We ran r2SCAN ΔSCF on r2SCAN+rVV10 geometries on a W atom (in F4W; bonded to 4 F, and to 2 O of the surface) of the adsorbed product of the step WF5* → WF4* + F* (earlier: WF6 dissociates at its bond to F) on bare wurtzite ZnO(10-10) (coverage 0.75 per nm²) (remark: not checked against measurements; the product may have lower forms; less sure for a transition metal in a compound) and found that its W 4f7/2 CLS in the initial-state approximation, relative to W bonded to 6 F in an isolated WF6 molecule is -1.97 eV.